Calculated properties

In3Fe3CoO10 (#160) by r2SCAN+U → formation enthalpy -1.7 eV per atom
ZnAuTi2Sb3 (#11) by r2SCAN+rVV10 → formation enthalpy -0.4 eV per atom
TiCuS2 (#10) by r2SCAN+rVV10 → formation enthalpy -1.1 eV per atom
InSc4N5 (#156) by DFT (r2SCAN) → formation enthalpy -1.7 eV per atom
Pd8As (#65) by DFT (r2SCAN) → formation enthalpy -0.2 eV per atom
TiScCu2S4 (#156) by DFT (r2SCAN) → formation enthalpy -1.3 eV per atom
Sr2CdPb (Fm-3m) by DFT (r2SCAN) → formation enthalpy -0.6 eV per atom
AgCu3Ni2Ge2S8 (P2) by DFT (r2SCAN) → formation enthalpy -0.4 eV per atom
V3FeCo4 (Im-3m) by r2SCAN+rVV10 → formation enthalpy -0.1 eV per atom
AgIr (#10) by DFT (r2SCAN) → formation enthalpy 0.0 eV per atom
La3CuO5 (P-1) by DFT (r2SCAN) → formation enthalpy -3.1 eV per atom
MgCu2Y2S5 (#12) by r2SCAN+rVV10 → formation enthalpy -1.6 eV per atom
Co3S4 (#12) by r2SCAN+rVV10 → formation enthalpy -0.5 eV per atom [measured: Co3S4 (cubic, Fd-3m): formation enthalpy = -359 kJ/mol (298 K)]
CuSrS2O6 (#11) by DFT (r2SCAN) → formation enthalpy -1.7 eV per atom
UZnBa2O6 (#225) by DFT (r2SCAN) → formation enthalpy -3.0 eV per atom
MnRhB (Amm2) by DFT (r2SCAN) → formation enthalpy -0.4 eV per atom
Al11La5 (#44) by DFT (r2SCAN) → formation enthalpy -0.4 eV per atom
SnCdLu6O12 (#15) by hybrid DFT (HSE06) → formation enthalpy -3.1 eV per atom
CuInO(AsO4) (Pnnm) by r2SCAN+rVV10 → formation enthalpy -1.4 eV per atom
Ca6Sr3SiSb2N2 (#164) by r2SCAN+rVV10 → formation enthalpy -1.0 eV per atom
Zr3MnN5 (#14) by r2SCAN+rVV10 → formation enthalpy -1.6 eV per atom
Mn2ZnSiS5 (#20) by r2SCAN+rVV10 → formation enthalpy -0.9 eV per atom
WV2O7 (#194) by r2SCAN+U+rVV10 → formation enthalpy -2.2 eV per atom
Sc3MgSi (P4/nmm) by DFT (r2SCAN) → formation enthalpy -0.4 eV per atom